Formula  Functional  Shortest bond from adsorbate C to surface Mo [Å]  Shortest bond from adsorbate H to surface Mo [Å]  Longest C-H bond length within the adsorbate [Å]  C-C bond length within the adsorbate [Å]
C2H4 adsorbed on Mo(110)  rev-vdW-DF2  2.19  2.04  1.15  1.51